Simulation summary

Formula, Symmetry, Method, Mass density [g cm⁻³], Mean NN distance [angstrom], a [angstrom], Cell length b [angstrom], c [angstrom], Conventional-cell β [deg]
monoclinic CaMgHfZrN₄, P2/m, hybrid DFT (HSE06), 6.590, 2.260, 5.627, 3.246, 5.708, 109.4